Simulation summary

We ran PBEsol on an atomically thin sheet of HfSTe (strained +0.5% along both in-plane axes) and found that its lowest optical phonon at the zone centre (negative if imaginary) is 93.45 cm⁻¹.